Calculated properties

With LAK, we obtain for ZrTi₂Re₈Al (No. 156) (remark: doubtful: it includes the strain energy of another functional's geometry) an energy of mixing from Ti3Re8Al and Zr3Re8Al in the P3m1 structure of -2.812 meV/atom.